| Crystal | Symmetry | System | Method | Result |
|---|---|---|---|---|
| (010) monoclinic TiNbSiGe surface | Cm | 7.2 Å thick layer | revPBE | density of states within about 0.2 eV of the Fermi level 0.759 states/eV per atom |
| (001) orthorhombic FeB surface | Cmcm | 8.9 Å thick layer | DFT (LDA) | density of states within about 0.2 eV of the Fermi level 0.825 states/eV per atom; spin polarisation near the Fermi level -55.56 %; largest spin moment on one atom 1.548 μB |
| AuMg | - | (110) slab, ~9 Å thick, outermost Au replaced by Ag | DFT-PBE | density of states within about 0.2 eV of the Fermi level 0.384 states/eV per atom |
| trigonal SnTaVS6 | P312 | free-standing 2D crystal, 2-layer slab | PBE+D3(BJ) | density of states within about 0.2 eV of the Fermi level 0.516 states/eV per atom; spin polarisation near the Fermi level 58.94 %; largest spin moment on one atom 1.240 μB |
| Ti3Te4 | C2/m | (001) surface, 6.2 Å film | DFT-PBE | density of states within about 0.2 eV of the Fermi level 0.916 states/eV per atom |
| LuBi | - | (001) slab, thickness ≈ 12 Å | PBE+D3(BJ) | density of states within about 0.2 eV of the Fermi level 0.126 states/eV per atom |
| (110) tetragonal Hf3C2N surface | I4/mmm | 6.9 Å thick layer | DFT-r2SCAN | density of states within about 0.2 eV of the Fermi level 0.186 states/eV per atom |
| (100) tetragonal GdFe2Ge2 surface | I4/mmm | 6.0 Å thick layer | DFT-PBEsol | density of states within about 0.2 eV of the Fermi level 0.933 states/eV per atom; spin polarisation near the Fermi level -18.59 %; largest spin moment on one atom 6.722 μB |